Compound & Space group & Functional & Modulus of elasticity in shear [GPa] & Young's modulus E [GPa] & observed \\
\hline
IrRh₁₇V₃₆C₁₈ & #187 & r²SCAN & 115 & 301 & - \\
Al₂ScB₆ & #191 & r²SCAN & 149 & 358 & - \\
Sn₂Ag₃Si₃P₆ & #217 & r²SCAN & 39 & 100 & - \\
In₃Rh₄Ti & #229 & r²SCAN & 35 & 99 & - \\
NiTiAs₂ & #164 & r²SCAN & 72 & 184 & - \\
CuAsTe & Pnma & r2SCAN+rVV10 & 23 & 61 & - \\
Ti₄CN₃ & #221 & r²SCAN & 211 & 509 & - \\
Mn₂Ba₃S₆ & #139 & r²SCAN & 23 & 59 & - \\
InRh₂Si & #123 & r2SCAN+rVV10 & 66 & 177 & - \\
ordered Mg₀.₂₅Cd₀.₂₅Zn₀.₅S & #7 & r²SCAN & 25 & 68 & - \\
ordered Hf₀.₅Zr₀.₅Se₀.₅S₂.₅ & #6 & r²SCAN & 18 & 46 & - \\
Li7O2BrCl2 & I4/mmm & r²SCAN & 32 & 78 & - \\
Ti₈CN₇ & #225 & r²SCAN & 205 & 498 & - \\
MoCd7Sn8Sb8As8 & P1 & r2SCAN+rVV10 & 21 & 56 & - \\
Sc₄Ba₃O₉ & #166 & r²SCAN & 68 & 174 & - \\
Ca2Pt7AlAs3 & I-4m2 & r²SCAN & 45 & 122 & - \\
ReTaSi & #189 & r²SCAN & 127 & 330 & - \\
Hf₇BiBaO₁₆ & #1 & r²SCAN & 81 & 212 & - \\
Ti₂CrO₅ & #2 & r2SCAN+U & 93 & 242 & - \\
Ga₂CaSe₄ & #66 & r²SCAN & 21 & 54 & - \\
Ti₅CaO₁₁ & #14 & r²SCAN & 62 & 160 & - \\
TlFe₂Sc₆ & #71 & r²SCAN & 38 & 95 & - \\
ZnInAlSe4 & I-4 & r2SCAN+rVV10 & 23 & 58 & - \\
ScS & #194 & GGA-PBEsol & 66 & 165 & - \\
GaCaLiF₆ & #163 & r²SCAN & 35 & 90 & - \\
Nb3Ge & P42/n & r2SCAN+rVV10 & 71 & 190 & - \\
ordered inverse spinel TiMg₂O₄ & - & r²SCAN & 79 & 203 & - \\
TiO2 & P3221 & r²SCAN & 11 & 21 & TiO2 (phase not stated): shear modulus = 113 GPa (polycrystal, 298 K), Young's modulus = 283 GPa (298 K, isotropic average from single-crystal elastic constants) \\
SnMnTeO₆ & #150 & r2SCAN+U & 66 & 173 & - \\
LaHfPt & I4/mmm & r²SCAN & 25 & 69 & - \\
GaZnCuSe₃ & #122 & r²SCAN & 31 & 82 & - \\
W₄NbSi₁₀ & #139 & GGA-PBEsol & 184 & 433 & - \\